crystal, space group, system, method, remark, result
monoclinic InBr3, C2/m, -, HSE06+D3, -, calculated minimum vertical band gap 3.951 eV
rhombohedral CrCl3, -, "sheet, 2 layers", vdW-DF-cx, -, IP 6.60 eV
La5PAs4, Immm, "(010) surface, 12.2 Å film", rev-vdW-DF2, -, N(E) within ~0.2 eV of EF 0.052 states/eV per atom
trigonal Ba6RhSb2, P31m, "V(Ba) (q = 0) center (11-fold site), 27-atom cell, from the pure elements", DFT-r2SCAN, doubtful: it includes the strain energy of another functional's geometry, defect formation energy 0.06 eV